According to r²SCAN, NiSi2 on Si(001), with segregated Er has an interfacial energy γ of 0.19 J/m2. At the r²SCAN level, Sr5Si3 on diamond(001) shows an interfacial energy γ of 3.83 J/m2.